We ran r²SCAN on Ta at the Σ27 (115)[1-10] symmetric tilt grain boundary in fcc Cu (1.0 solute atoms per nm²) (remark: this method missed its lab check; may depend on the cell's size) and found that its ΔE_seg of the lowest-energy segregation site vs. the most stable bulk Cu site (negative = favourable) is -0.57 eV.